Within PET-OMat-S (machine-learned potential), tetragonal NiAgIn4 in P4/mmm (at 1.5 GPa) (remark: without LO-TO splitting) is found to have a highest phonon wavenumber at q = 0 (without LO–TO splitting) of 182 cm-1. Within HSE, CsRbCd2P2 in P4mm (-0.8% biaxial strain in the (001) plane) (remark: without LO-TO splitting) is found to have a highest phonon wavenumber at q = 0 (without LO–TO splitting) of 251 cm-1. cubic Rb2LiTlCl6 in Fm-3m (on the lattice of Cs2LiTlCl6) was studied in r²SCAN (remark: without LO-TO splitting), where its highest phonon wavenumber at q = 0 (without LO–TO splitting) equals 266 cm-1. Hf2Al in I4/mmm was studied in GGA-PBEsol (remark: without LO-TO splitting), where its highest phonon wavenumber at q = 0 (without LO–TO splitting) equals 271 cm-1.